Simulation summary

P3_121 GeO2 (01-11)/P3_121 Te (10-10) heterointerface, coincidence cell 2
functional: r2SCAN+rVV10 with HSE06 band edges
barrier height for holes going from GeO2 to Te: -4.16 eV
barrier height for electrons going from Te to GeO2: 0.865 eV

P6_3mc CdSe (10-10)/Fm-3m GeTe (111) heterointerface
functional: r2SCAN+rVV10 with HSE06 band edges
barrier height for holes going from CdSe to GeTe: -1.68 eV
barrier height for electrons going from GeTe to CdSe: -0.502 eV